Computed values

compound & space group & functional & remark & magnetic moment [μB/atom] \\
\hline
AuAsO4 & C2/c & HSEsol & - & 0.0 \\
Ca2Pt3Sn5 & Cmc21 & DFT (r2SCAN) & - & 0.0 \\
orthorhombic BaGa$_{2}$O$_{3}$S & Imm2 & r2SCANh & - & 0.0 \\
orthorhombic PrInO$_{3}$ & Pnma & r2SCAN+rVV10 & 4f moments left out & 0.0 \\